Relaxed structures from a DFT study of Mn on Ga's site next to a vacancy of Ga in GaN (P63mc)

They can include metastable forms and reference structures, such as a clean host or a free molecule. Learned potentials proposed many of the starting structures, and made any amorphous part.

A periodic cell (Ga148MnN150, charge +1, net moment 2 μB), relaxed in HSE06:
299
Lattice="15.9242 0 0 -7.9621 13.7908 0 0 0 15.534" pbc="T T T"
Mn 0.004 1.818 0.013
Ga 3.193 1.86 0.001
Ga 12.732 1.87 0.009
Ga 11.151 4.597 0.011
Ga -3.176 7.346 0.01
Ga 6.369 7.35 -0.001
Ga 9.56 7.348 0.001
Ga -0.007 7.355 0.004
Ga -1.593 10.112 -0.001
Ga 1.59 10.114 0
Ga 7.963 10.092 0
Ga -6.382 12.835 0.01
Ga 6.384 12.839 0.012
Ga -3.184 12.866 0
Ga 3.186 12.871 0.002
Ga -1.611 4.599 0.096
N 0.008 1.62 1.672
N 3.19 1.835 1.944
N 6.368 1.838 1.949
N 9.553 1.838 1.948
N 12.734 1.844 1.945
N 7.959 4.596 1.95
N 1.804 4.722 1.883
N -4.78 10.114 1.948
N 4.777 10.113 1.948
N -6.361 12.85 1.949
N 6.363 12.858 1.95
N -1.646 4.642 1.961
N 4.785 4.595 1.952
N 11.133 4.591 1.957
N -3.191 7.376 1.956
N -0.008 7.372 1.954
N 3.186 7.365 1.952
N 6.367 7.353 1.952
N 9.553 7.354 1.952
N -1.596 10.122 1.951
N 1.59 10.119 1.952
N 7.961 10.11 1.951
N -3.185 12.87 1.951
N -0.001 12.874 1.95
N 3.184 12.874 1.952
Ga 1.635 0.89 2.563
Ga 4.793 0.908 2.59
Ga 7.965 0.919 2.587
Ga 11.14 0.923 2.588
Ga 14.286 0.909 2.558
Ga 3.224 3.651 2.618
Ga 6.381 3.676 2.59
Ga 9.556 3.68 2.589
Ga 12.781 3.708 2.587
Ga -1.593 6.406 2.585
Ga 4.775 6.438 2.59
Ga 7.964 6.435 2.587
Ga 11.156 6.433 2.583
Ga 1.569 6.494 2.611
Ga -3.185 9.195 2.588
Ga -0.008 9.204 2.59
Ga 3.182 9.204 2.588
Ga 6.368 9.19 2.588
Ga 9.556 9.188 2.588
Ga -4.765 11.937 2.591
Ga 4.764 11.944 2.589
Ga 7.96 11.941 2.591
Ga -1.589 11.953 2.589
Ga 1.589 11.955 2.589
N 1.583 0.925 4.501
N 4.772 0.922 4.54
N 7.961 0.921 4.54
N 11.15 0.922 4.539
N 14.341 0.926 4.499
N 3.192 3.676 4.549
N 6.37 3.677 4.541
N 9.549 3.677 4.542
N 12.727 3.68 4.545
N 4.774 6.437 4.542
N 7.96 6.436 4.54
N 11.145 6.439 4.54
N -1.598 6.458 4.548
N 1.592 6.454 4.549
N -3.188 9.206 4.543
N -0.001 9.202 4.544
N 3.185 9.202 4.54
N 6.368 9.196 4.54
N 9.553 9.196 4.54
N -4.777 11.956 4.54
N -1.593 11.958 4.541
N 1.592 11.957 4.541
N 4.776 11.956 4.539
N 7.961 11.953 4.537
N 0.002 3.69 4.804
Ga -0.003 1.801 5.178
Ga 3.183 1.838 5.18
Ga 6.371 1.84 5.179
Ga 9.554 1.841 5.178
Ga 12.738 1.85 5.169
Ga -1.642 4.635 5.168
Ga 1.638 4.636 5.188
Ga 4.791 4.602 5.185
Ga 7.963 4.599 5.178
Ga 11.137 4.601 5.174
Ga -3.192 7.367 5.175
Ga -0.011 7.366 5.187
Ga 3.191 7.37 5.183
Ga 6.371 7.356 5.177
Ga 9.554 7.355 5.175
Ga -4.779 10.114 5.179
Ga -1.595 10.118 5.179
Ga 1.59 10.119 5.179
Ga 4.778 10.116 5.179
Ga 7.961 10.109 5.177
Ga -6.37 12.865 5.168
Ga -3.183 12.872 5.18
Ga 0 12.874 5.178
Ga 3.182 12.875 5.178
Ga 6.367 12.87 5.166
N 0 1.831 7.131
N 3.181 1.838 7.128
N 6.368 1.839 7.131
N 9.555 1.839 7.131
N 12.743 1.839 7.123
N -1.601 4.605 7.135
N 1.602 4.606 7.141
N 4.778 4.597 7.134
N 7.961 4.598 7.131
N 11.144 4.598 7.131
N -3.189 7.361 7.132
N 0 7.359 7.139
N 3.186 7.36 7.133
N 6.369 7.356 7.13
N 9.553 7.357 7.129
N -4.78 10.116 7.131
N -1.594 10.117 7.132
N 1.593 10.117 7.131
N 4.778 10.116 7.13
N 7.961 10.115 7.129
N -6.37 12.875 7.12
N -3.186 12.874 7.131
N 0 12.874 7.131
N 3.185 12.874 7.13
N 6.369 12.876 7.119
Ga 1.595 0.915 7.768
Ga 4.779 0.919 7.766
Ga 7.963 0.92 7.767
Ga 11.147 0.921 7.763
Ga 14.325 0.917 7.765
Ga -0.004 3.686 7.752
Ga 3.189 3.677 7.772
Ga 6.373 3.678 7.768
Ga 9.554 3.679 7.766
Ga 12.734 3.679 7.764
Ga -1.597 6.444 7.769
Ga 1.592 6.447 7.775
Ga 4.778 6.439 7.768
Ga 7.962 6.437 7.766
Ga 11.145 6.438 7.765
Ga -3.186 9.197 7.767
Ga -0.001 9.2 7.768
Ga 3.184 9.199 7.768
Ga 6.369 9.194 7.765
Ga 9.554 9.193 7.765
Ga -4.778 11.952 7.764
Ga -1.592 11.953 7.767
Ga 1.592 11.954 7.766
Ga 4.776 11.954 7.763
Ga 7.961 11.953 7.759
N 1.594 0.917 9.72
N 4.776 0.92 9.721
N 7.962 0.92 9.72
N 11.149 0.921 9.72
N 14.33 0.917 9.719
N 0 3.679 9.71
N 3.184 3.675 9.727
N 6.37 3.677 9.721
N 9.555 3.677 9.72
N 12.74 3.675 9.722
N -1.593 6.436 9.723
N 1.592 6.436 9.727
N 4.777 6.436 9.72
N 7.962 6.435 9.719
N 11.147 6.435 9.719
N -3.185 9.194 9.721
N 0 9.196 9.72
N 3.185 9.195 9.721
N 6.369 9.193 9.719
N 9.554 9.193 9.719
N -4.779 11.952 9.719
N -1.593 11.953 9.72
N 1.593 11.953 9.719
N 4.779 11.953 9.718
N 7.962 11.952 9.717
Ga -0.001 1.842 10.327
Ga 6.369 12.868 10.35
Ga 3.187 1.836 10.352
Ga 6.371 1.839 10.354
Ga 9.555 1.84 10.354
Ga 12.738 1.84 10.353
Ga -1.593 4.598 10.351
Ga 1.589 4.597 10.353
Ga 4.781 4.599 10.353
Ga 7.964 4.597 10.355
Ga 11.146 4.598 10.354
Ga -3.186 7.355 10.357
Ga -0.003 7.359 10.355
Ga 3.186 7.357 10.355
Ga 6.371 7.354 10.354
Ga 9.555 7.353 10.354
Ga -4.777 10.11 10.353
Ga -1.593 10.114 10.355
Ga 1.592 10.115 10.355
Ga 4.777 10.112 10.353
Ga 7.962 10.109 10.35
Ga -6.37 12.866 10.35
Ga -3.184 12.87 10.352
Ga 0 12.872 10.354
Ga 3.184 12.872 10.352
N 0.001 1.838 12.286
N 3.177 1.832 12.317
N 6.367 1.837 12.31
N 9.559 1.837 12.309
N 12.75 1.835 12.318
N -1.584 4.589 12.314
N 1.584 4.589 12.32
N 4.777 4.595 12.307
N 7.964 4.594 12.308
N 11.151 4.594 12.307
N -3.182 7.35 12.309
N -0.002 7.356 12.306
N 3.184 7.353 12.309
N 6.369 7.352 12.308
N 9.556 7.351 12.308
N -4.777 10.112 12.308
N -1.593 10.113 12.308
N 1.592 10.113 12.308
N 4.778 10.114 12.309
N 7.962 10.109 12.306
N -6.372 12.871 12.314
N -3.186 12.87 12.307
N 0 12.871 12.308
N 3.187 12.871 12.307
N 6.373 12.872 12.314
Ga 1.579 0.918 12.903
Ga 4.779 0.914 12.939
Ga 7.964 0.918 12.941
Ga 11.149 0.917 12.94
Ga 14.344 0.92 12.905
Ga -0.006 3.663 12.926
Ga 3.19 3.678 12.932
Ga 6.373 3.677 12.942
Ga 9.558 3.678 12.944
Ga 12.741 3.682 12.949
Ga -1.59 6.433 12.95
Ga 1.587 6.441 12.935
Ga 4.777 6.435 12.943
Ga 7.964 6.433 12.944
Ga 11.15 6.433 12.947
Ga -3.182 9.189 12.943
Ga -0.001 9.194 12.944
Ga 3.183 9.194 12.942
Ga 6.369 9.189 12.941
Ga 9.556 9.188 12.942
Ga -4.773 11.947 12.939
Ga -1.591 11.95 12.941
Ga 4.774 11.95 12.939
Ga 7.962 11.939 12.939
Ga 1.592 11.951 12.942
N 1.505 0.943 14.913
N 4.755 0.917 14.896
N 7.963 0.919 14.895
N 11.172 0.919 14.895
N 14.428 0.947 14.914
N 0.001 3.573 14.943
N 3.184 3.673 14.885
N 6.368 3.674 14.896
N 9.559 3.675 14.896
N 12.749 3.677 14.891
N -1.579 6.417 14.894
N 1.579 6.422 14.887
N 4.772 6.432 14.898
N 7.962 6.433 14.897
N 11.153 6.432 14.898
N -3.182 9.191 14.895
N 0 9.193 14.897
N 3.182 9.192 14.896
N 6.367 9.19 14.895
N 9.557 9.189 14.895
N 7.962 11.939 14.894
N -4.785 11.961 14.894
N -1.595 11.954 14.895
N 1.596 11.955 14.896
N 4.786 11.963 14.895
Ga 6.37 1.839 15.531
Ga 9.559 1.841 15.532
Ga 1.593 4.588 15.506
Ga 4.782 4.598 15.531
Ga 7.966 4.594 15.532
Ga 3.178 7.351 15.532
Ga -4.775 10.104 15.532
Ga 4.777 10.109 15.531
Ga 0.001 12.87 15.532

A periodic cell (Ga148MnN150, net moment 5 μB), relaxed in HSE06:
299
Lattice="15.9242 0 0 -7.9621 13.7908 0 0 0 15.534" pbc="T T T"
Mn -0.001 1.84 0.028
Ga 9.547 1.839 -0.002
Ga 4.781 4.597 -0.001
Ga 11.142 4.597 -0.001
Ga -3.183 7.352 -0.001
Ga 3.181 7.352 -0.001
Ga 6.369 7.356 0
Ga 9.554 7.356 0
Ga -1.593 10.111 -0.001
Ga 1.591 10.111 -0.001
Ga 7.961 10.115 -0.001
Ga -6.367 12.87 0.003
Ga 6.365 12.869 0.004
N -0.002 1.554 1.717
N 3.201 1.837 1.945
N 12.721 1.837 1.945
N -1.804 4.719 1.876
N 1.803 4.72 1.876
N 6.373 1.838 1.952
N 9.55 1.838 1.952
N 4.788 4.596 1.952
N 7.961 4.599 1.951
N 11.134 4.596 1.953
N -3.188 7.362 1.953
N -0.001 7.364 1.951
N 3.186 7.362 1.953
N 6.368 7.354 1.953
N 9.554 7.354 1.953
N -4.776 10.106 1.951
N -1.594 10.114 1.952
N 1.592 10.114 1.952
N 4.774 10.106 1.951
N 7.961 10.11 1.951
N -6.354 12.846 1.952
N 6.352 12.846 1.952
N -3.182 12.868 1.951
N -0.001 12.871 1.951
N 3.18 12.868 1.951
Ga 1.631 0.903 2.566
Ga 4.789 0.911 2.591
Ga 7.961 0.917 2.591
Ga 11.133 0.911 2.591
Ga 14.291 0.902 2.566
Ga 3.218 3.649 2.621
Ga 12.705 3.649 2.622
Ga 6.377 3.676 2.592
Ga 9.546 3.676 2.592
Ga 4.776 6.435 2.591
Ga 7.961 6.437 2.589
Ga 11.146 6.435 2.591
Ga -1.583 6.479 2.625
Ga 1.581 6.479 2.625
Ga -3.187 9.198 2.593
Ga -0.001 9.205 2.593
Ga 3.185 9.198 2.593
Ga 6.369 9.193 2.589
Ga 9.553 9.193 2.588
Ga -4.768 11.94 2.591
Ga 4.766 11.94 2.591
Ga -1.591 11.951 2.589
Ga 1.589 11.951 2.589
Ga 7.961 11.95 2.584
N 1.586 0.923 4.508
N 4.776 0.919 4.542
N 7.961 0.92 4.543
N 11.147 0.919 4.542
N 14.336 0.923 4.508
N 6.37 3.678 4.543
N 9.552 3.678 4.544
N 4.777 6.437 4.543
N 7.961 6.436 4.542
N 11.146 6.437 4.543
N -3.187 9.197 4.544
N -0.001 9.197 4.544
N 3.186 9.197 4.544
N 6.369 9.195 4.541
N 9.553 9.195 4.541
N -4.777 11.953 4.542
N -1.593 11.953 4.542
N 1.591 11.953 4.542
N 4.775 11.953 4.542
N 7.961 11.952 4.536
N -0.001 3.694 4.601
N 3.191 3.678 4.551
N 12.732 3.678 4.551
N -1.595 6.449 4.554
N 1.593 6.449 4.554
Ga -0.001 1.892 5.13
Ga 3.176 1.839 5.174
Ga 6.368 1.84 5.179
Ga 9.554 1.84 5.179
Ga 12.747 1.839 5.174
Ga -1.559 4.583 5.151
Ga 1.557 4.583 5.151
Ga 4.776 4.599 5.184
Ga 7.961 4.598 5.18
Ga 11.146 4.599 5.184
Ga -3.188 7.357 5.185
Ga -0.001 7.357 5.193
Ga 3.186 7.357 5.185
Ga 6.369 7.356 5.178
Ga 9.553 7.356 5.178
Ga -4.78 10.115 5.18
Ga -1.594 10.115 5.18
Ga 1.592 10.115 5.18
Ga 4.778 10.115 5.18
Ga 7.961 10.116 5.176
Ga -6.375 12.88 5.166
Ga -3.186 12.872 5.179
Ga -0.001 12.872 5.179
Ga 3.184 12.872 5.179
Ga 6.373 12.88 5.166
N -0.001 1.828 7.119
N 3.182 1.837 7.126
N 6.369 1.839 7.131
N 9.554 1.839 7.131
N 12.74 1.837 7.127
N -1.606 4.606 7.135
N 1.604 4.606 7.135
N 4.78 4.598 7.134
N 7.961 4.598 7.132
N 11.142 4.598 7.134
N -3.189 7.36 7.136
N -0.001 7.358 7.141
N 3.187 7.36 7.136
N 6.37 7.357 7.131
N 9.553 7.357 7.131
N -4.779 10.115 7.132
N -1.594 10.115 7.132
N 1.592 10.115 7.132
N 4.777 10.115 7.132
N 7.961 10.115 7.129
N -6.37 12.873 7.121
N -3.185 12.872 7.131
N -0.001 12.872 7.131
N 3.184 12.872 7.131
N 6.368 12.873 7.121
Ga -0.001 3.678 7.729
Ga 1.584 0.922 7.758
Ga 4.774 0.921 7.763
Ga 7.961 0.92 7.766
Ga 11.149 0.921 7.763
Ga 14.338 0.922 7.758
Ga 3.181 3.681 7.761
Ga 6.37 3.678 7.766
Ga 9.553 3.678 7.766
Ga 12.742 3.681 7.761
Ga -1.596 6.433 7.766
Ga 1.595 6.433 7.766
Ga 4.778 6.437 7.767
Ga 7.961 6.437 7.766
Ga 11.145 6.437 7.767
Ga -3.187 9.196 7.768
Ga -0.001 9.196 7.769
Ga 3.185 9.196 7.768
Ga 6.37 9.196 7.766
Ga 9.553 9.196 7.766
Ga -4.781 11.955 7.763
Ga -1.594 11.953 7.767
Ga 1.592 11.953 7.767
Ga 4.779 11.955 7.763
Ga 7.961 11.957 7.759
N 1.593 0.918 9.717
N 4.777 0.919 9.717
N 7.961 0.919 9.719
N 11.145 0.919 9.717
N 14.33 0.918 9.717
N -0.001 3.675 9.708
N 3.187 3.676 9.721
N 6.37 3.677 9.719
N 9.552 3.677 9.719
N 12.736 3.676 9.721
N -1.594 6.437 9.724
N 1.593 6.437 9.724
N 4.778 6.437 9.72
N 7.961 6.437 9.72
N 11.144 6.437 9.72
N -3.186 9.196 9.721
N -0.001 9.197 9.721
N 3.185 9.196 9.721
N 6.37 9.195 9.72
N 9.553 9.195 9.72
N -4.779 11.953 9.718
N -1.593 11.952 9.72
N 1.592 11.952 9.72
N 4.778 11.953 9.718
N 7.961 11.954 9.716
Ga -0.001 1.838 10.342
Ga 3.185 1.837 10.349
Ga 12.738 1.837 10.349
Ga -1.59 4.593 10.343
Ga 1.589 4.593 10.343
Ga -0.001 7.357 10.349
Ga 6.369 1.839 10.352
Ga 9.553 1.839 10.352
Ga 4.778 4.597 10.35
Ga 7.961 4.598 10.354
Ga 11.145 4.597 10.351
Ga -3.187 7.356 10.353
Ga 3.185 7.356 10.353
Ga 6.369 7.356 10.355
Ga 9.553 7.356 10.355
Ga -4.779 10.115 10.354
Ga -1.594 10.114 10.355
Ga 1.592 10.114 10.355
Ga 4.777 10.115 10.354
Ga 7.961 10.116 10.353
Ga -6.371 12.873 10.353
Ga -3.186 12.871 10.352
Ga -0.001 12.872 10.354
Ga 3.184 12.871 10.353
Ga 6.369 12.873 10.353
N -0.001 1.83 12.308
N 3.187 1.835 12.305
N 6.37 1.839 12.306
N 9.553 1.839 12.306
N 12.736 1.835 12.305
N -1.591 4.591 12.31
N 1.589 4.591 12.31
N 4.78 4.599 12.304
N 7.961 4.598 12.308
N 11.143 4.599 12.304
N -3.187 7.354 12.307
N -0.001 7.356 12.303
N 3.186 7.354 12.307
N 6.369 7.356 12.309
N 9.553 7.356 12.309
N -4.778 10.113 12.308
N -1.593 10.112 12.309
N 1.592 10.112 12.309
N 4.776 10.113 12.308
N 7.961 10.115 12.308
N -6.37 12.872 12.31
N -3.185 12.87 12.306
N -0.001 12.871 12.308
N 3.183 12.87 12.307
N 6.368 12.872 12.311
Ga 1.598 0.917 12.943
Ga 4.781 0.917 12.941
Ga 7.961 0.919 12.942
Ga 11.142 0.917 12.941
Ga 14.325 0.917 12.944
Ga -0.001 3.665 12.92
Ga 3.192 3.674 12.93
Ga 6.37 3.677 12.942
Ga 9.552 3.677 12.942
Ga 12.731 3.674 12.93
Ga -1.592 6.438 12.931
Ga 1.591 6.438 12.931
Ga 4.777 6.436 12.943
Ga 7.961 6.437 12.944
Ga 11.145 6.436 12.943
Ga -3.186 9.193 12.943
Ga -0.001 9.194 12.943
Ga 3.184 9.193 12.943
Ga 6.369 9.195 12.943
Ga 9.553 9.195 12.943
Ga -4.776 11.951 12.944
Ga -1.593 11.951 12.943
Ga 1.591 11.951 12.943
Ga 4.775 11.951 12.944
Ga 7.961 11.953 12.946
N 1.622 0.924 14.905
N 4.791 0.916 14.894
N 7.961 0.917 14.895
N 11.132 0.916 14.894
N 14.301 0.923 14.906
N 0 3.647 14.919
N 3.195 3.674 14.881
N 6.371 3.677 14.896
N 9.552 3.677 14.896
N 12.728 3.674 14.881
N -1.588 6.432 14.884
N 1.587 6.432 14.884
N 4.775 6.435 14.898
N 7.961 6.437 14.897
N 11.147 6.435 14.898
N -3.183 9.189 14.896
N -0.001 9.19 14.897
N 3.182 9.189 14.896
N 6.369 9.194 14.897
N 9.554 9.194 14.897
N -4.774 11.948 14.896
N -1.592 11.948 14.896
N 1.59 11.948 14.896
N 4.772 11.948 14.896
N 7.961 11.957 14.898
Ga 3.206 1.841 15.526
Ga 6.375 1.839 15.532
Ga 12.717 1.841 15.526
Ga -1.602 4.588 15.494
Ga 1.601 4.588 15.494
Ga 7.961 4.598 15.532
Ga -0.001 7.352 15.53
Ga -4.776 10.11 15.532
Ga 4.774 10.11 15.532
Ga -3.183 12.869 15.531
Ga -0.001 12.869 15.532
Ga 3.181 12.869 15.531

A periodic cell (Ga148MnN150, charge -1, net moment 2 μB), relaxed in HSE06:
299
Lattice="15.9242 0 0 -7.9621 13.7908 0 0 0 15.534" pbc="T T T"
Mn 0.014 1.83 0.034
Ga 6.351 1.834 0.013
Ga 9.547 1.837 0.001
Ga 12.74 1.833 0.005
Ga -1.588 4.599 0.005
Ga 4.773 4.593 0.011
Ga 7.959 4.594 0.003
Ga 11.148 4.596 0.001
Ga -3.187 7.362 0.001
Ga 0.001 7.359 0
Ga 3.19 7.359 0
Ga 6.37 7.355 0.002
Ga 9.555 7.359 0.003
Ga -4.783 10.131 0.013
Ga -1.598 10.119 0.001
Ga 1.59 10.115 -0.001
Ga 4.776 10.107 0
Ga 7.963 10.119 0.011
Ga -3.198 12.879 0.007
Ga -0.008 12.873 0.001
Ga 3.182 12.869 -0.001
Ga 3.176 1.848 0.083
Ga -6.383 12.873 0.083
N -0.256 1.987 1.722
N 3.29 1.915 1.94
N 1.607 4.62 1.947
N -6.383 12.742 1.94
N 6.358 12.847 1.947
N 6.395 1.833 1.958
N 9.555 1.838 1.952
N 12.71 1.834 1.954
N -1.603 4.625 1.954
N 4.793 4.632 1.957
N 7.966 4.597 1.955
N 11.148 4.596 1.953
N -3.184 7.356 1.952
N 0.003 7.362 1.953
N 3.187 7.364 1.953
N 6.371 7.354 1.953
N 9.556 7.352 1.955
N -4.76 10.093 1.958
N -1.588 10.113 1.954
N 1.592 10.113 1.952
N 4.771 10.106 1.953
N 7.94 10.082 1.957
N -3.18 12.868 1.954
N 0.002 12.868 1.954
N 3.18 12.866 1.953
Ga 14.307 0.881 2.547
Ga 0.02 3.719 2.548
Ga 4.734 0.934 2.571
Ga 7.961 0.918 2.587
Ga 11.133 0.913 2.587
Ga 3.197 3.649 2.575
Ga 6.361 3.67 2.578
Ga 9.553 3.676 2.585
Ga 12.743 3.675 2.58
Ga 1.599 6.444 2.586
Ga 4.782 6.442 2.589
Ga 7.962 6.435 2.585
Ga 11.148 6.437 2.585
Ga -1.594 6.451 2.587
Ga -3.184 9.196 2.587
Ga -0.001 9.199 2.587
Ga 3.182 9.195 2.589
Ga 6.367 9.186 2.589
Ga 9.556 9.205 2.578
Ga 4.773 11.942 2.586
Ga -4.812 11.982 2.571
Ga -1.604 11.958 2.585
Ga 1.588 11.95 2.587
Ga 7.992 11.955 2.575
N 4.795 0.914 4.544
N 7.972 0.916 4.545
N 11.146 0.915 4.542
N 14.335 0.918 4.504
N 0.002 3.675 4.504
N 3.193 3.695 4.544
N 6.373 3.678 4.541
N 9.558 3.676 4.542
N 12.742 3.676 4.537
N -1.589 6.438 4.542
N 1.592 6.438 4.543
N 4.779 6.443 4.546
N 7.963 6.435 4.542
N 11.15 6.433 4.542
N -3.177 9.187 4.545
N 0.002 9.194 4.543
N 3.183 9.195 4.544
N 6.364 9.188 4.546
N 9.556 9.19 4.541
N -4.764 11.939 4.544
N -1.589 11.95 4.544
N 1.593 11.95 4.543
N 7.951 11.936 4.544
N 4.776 11.951 4.543
N 1.597 0.916 4.801
Ga 6.377 1.836 5.169
Ga 9.556 1.837 5.177
Ga 12.739 1.836 5.161
Ga -0.036 1.859 5.162
Ga 3.235 1.863 5.152
Ga -1.59 4.599 5.161
Ga 1.6 4.594 5.165
Ga 4.784 4.604 5.172
Ga 7.963 4.595 5.172
Ga 11.149 4.596 5.173
Ga -3.183 7.354 5.177
Ga 0.002 7.357 5.177
Ga 3.186 7.356 5.177
Ga 6.371 7.354 5.178
Ga 9.556 7.355 5.172
Ga -4.772 10.108 5.169
Ga -1.592 10.114 5.176
Ga 1.592 10.113 5.178
Ga 4.777 10.112 5.177
Ga 7.959 10.104 5.172
Ga -6.366 12.816 5.152
Ga -3.186 12.872 5.171
Ga -0.001 12.87 5.176
Ga 3.184 12.868 5.176
Ga 6.376 12.867 5.165
N -0.01 1.844 7.124
N 3.194 1.844 7.128
N 6.375 1.839 7.129
N 9.557 1.839 7.132
N 12.742 1.836 7.119
N -1.589 4.596 7.119
N 1.59 4.596 7.123
N 4.781 4.599 7.13
N 7.965 4.596 7.129
N 11.15 4.595 7.129
N -3.183 7.352 7.132
N 0 7.355 7.131
N 3.185 7.355 7.132
N 6.372 7.354 7.133
N 9.556 7.352 7.129
N -4.775 10.108 7.129
N -1.591 10.112 7.132
N 1.592 10.113 7.132
N 4.777 10.113 7.132
N 7.961 10.109 7.13
N -6.37 12.86 7.128
N -3.183 12.87 7.131
N 0.001 12.871 7.132
N 3.185 12.871 7.131
N 6.369 12.874 7.123
Ga 1.596 0.917 7.744
Ga 4.781 0.919 7.762
Ga 7.963 0.919 7.765
Ga 11.149 0.919 7.763
Ga 14.33 0.917 7.765
Ga 0.001 3.68 7.765
Ga 3.187 3.679 7.761
Ga 6.371 3.677 7.763
Ga 9.556 3.677 7.765
Ga 12.743 3.675 7.759
Ga -1.591 6.434 7.763
Ga 1.593 6.434 7.763
Ga 4.779 6.435 7.766
Ga 7.964 6.434 7.766
Ga 11.148 6.434 7.765
Ga -3.185 9.193 7.765
Ga -0.001 9.194 7.767
Ga 3.185 9.194 7.767
Ga 6.371 9.192 7.766
Ga 9.556 9.192 7.763
Ga -4.775 11.949 7.762
Ga 7.962 11.949 7.761
Ga -1.593 11.952 7.765
Ga 1.592 11.952 7.767
Ga 4.778 11.952 7.763
N 1.589 0.921 9.705
N 4.776 0.92 9.717
N 7.962 0.92 9.719
N 11.149 0.92 9.718
N 14.331 0.919 9.718
N 0 3.678 9.718
N 3.184 3.679 9.716
N 6.371 3.678 9.717
N 9.556 3.677 9.719
N 12.742 3.676 9.716
N -1.592 6.434 9.718
N 1.592 6.435 9.717
N 4.778 6.436 9.719
N 7.963 6.435 9.72
N 11.148 6.434 9.719
N -3.185 9.194 9.719
N -0.001 9.194 9.72
N 3.184 9.194 9.719
N 6.369 9.193 9.719
N 9.555 9.193 9.717
N -4.779 11.952 9.717
N -1.593 11.952 9.718
N 1.592 11.952 9.72
N 4.777 11.952 9.717
N 7.96 11.952 9.716
Ga 0.001 1.838 10.353
Ga 3.181 1.838 10.352
Ga 6.367 1.839 10.356
Ga 9.554 1.838 10.356
Ga 12.74 1.838 10.358
Ga -1.591 4.596 10.358
Ga 1.594 4.597 10.355
Ga 4.778 4.596 10.355
Ga 7.962 4.596 10.357
Ga 11.148 4.596 10.356
Ga -3.185 7.356 10.356
Ga 0 7.355 10.355
Ga 3.185 7.354 10.355
Ga 6.37 7.354 10.357
Ga 9.555 7.356 10.357
Ga -4.779 10.115 10.356
Ga -1.594 10.115 10.357
Ga 1.592 10.113 10.356
Ga 4.778 10.113 10.355
Ga 7.963 10.113 10.355
Ga -6.371 12.875 10.352
Ga -3.187 12.873 10.355
Ga -0.002 12.872 10.357
Ga 3.185 12.871 10.355
Ga 6.37 12.87 10.355
N -0.005 1.842 12.308
N 3.175 1.838 12.305
N 6.365 1.839 12.306
N 9.552 1.838 12.308
N 12.739 1.838 12.311
N -1.592 4.597 12.311
N 1.592 4.599 12.305
N 4.777 4.596 12.304
N 7.962 4.596 12.309
N 11.149 4.596 12.309
N -3.185 7.357 12.308
N -0.001 7.357 12.307
N 3.185 7.356 12.305
N 6.37 7.354 12.308
N 9.555 7.356 12.309
N -4.78 10.117 12.306
N -1.595 10.115 12.308
N 1.591 10.114 12.308
N 4.777 10.112 12.305
N 7.962 10.113 12.304
N -6.374 12.88 12.305
N -3.188 12.873 12.302
N -0.003 12.872 12.308
N 3.183 12.871 12.307
N 6.367 12.87 12.305
Ga 7.955 0.921 12.948
Ga 11.144 0.918 12.947
Ga 9.554 3.677 12.947
Ga 12.741 3.677 12.949
Ga -1.593 6.438 12.947
Ga 1.593 6.438 12.945
Ga 4.777 6.433 12.947
Ga 7.962 6.435 12.948
Ga 11.147 6.437 12.947
Ga -3.19 9.199 12.948
Ga -0.003 9.196 12.946
Ga 3.185 9.194 12.944
Ga 6.372 9.194 12.947
Ga 4.776 11.95 12.945
Ga -1.6 11.956 12.948
Ga 1.589 11.953 12.946
Ga 1.586 0.923 12.955
Ga 4.768 0.92 12.953
Ga 14.331 0.914 12.95
Ga 0.004 3.68 12.951
Ga 3.185 3.675 12.951
Ga 6.366 3.676 12.95
Ga 9.554 9.197 12.95
Ga -4.783 11.959 12.953
Ga 7.964 11.952 12.951
N 1.562 0.937 14.92
N 4.764 0.919 14.89
N 7.955 0.92 14.897
N 11.141 0.918 14.897
N 14.319 0.889 14.905
N 0.019 3.703 14.906
N 3.186 3.686 14.886
N 6.368 3.676 14.899
N 9.556 3.677 14.898
N 12.744 3.675 14.9
N -1.594 6.441 14.897
N 4.778 6.437 14.895
N 7.964 6.435 14.898
N 11.148 6.435 14.898
N 1.596 6.452 14.894
N -3.189 9.199 14.897
N -0.004 9.198 14.897
N 3.182 9.195 14.895
N 6.368 9.192 14.895
N 9.555 9.195 14.899
N 4.765 11.94 14.894
N 7.955 11.946 14.886
N -4.783 11.963 14.89
N -1.597 11.954 14.897
N 1.587 11.953 14.897
Ga 1.614 4.609 15.531
Ga 6.369 12.846 15.53
